DFT results

Crystal	Space group	System	Functional	Remark	Result
rubidium lead oxide (Rb2PbO3)	Cmc21	-	PW91	-	calculated band gap 1.34 eV
Cu2ZnGeTe4	I-42m	+2.4% biaxial strain in the (001) plane	optB88-vdW	doubtful	N(E) within ~0.2 eV of EF 0.086 states/eV per atom
antifluorite sodium oxide	-	-1.2% uniaxial strain along [111]	B3LYP	-	calculated band gap 3.71 eV
Al8Te3Se2S3	P4mm	-	SevenNet-0 (machine-learned potential)	doubtful: it relaxed to a cell whose proportions differ from the given one's by over 8%; without LO-TO splitting	highest phonon wavenumber at q = 0 (without LO–TO splitting) 444 cm-1